Calculated properties

formula  case  functional  remark  mean nearest-neighbor cation–anion distance in cation layer 1 from the surface (two-face average) [Å]  mean nearest-neighbor cation–anion distance in cation layer 2 from the surface (two-face average) [Å]  mean nearest-neighbor cation–anion distance in cation layer 3 from the surface (two-face average) [Å]
a free-standing (111) film of 5 cation layers cut from monoclinic (P21/c) ZrO2  at +1.5% biaxial strain, bare  r2SCAN+rVV10  not checked against measurements  2.119  2.148  2.149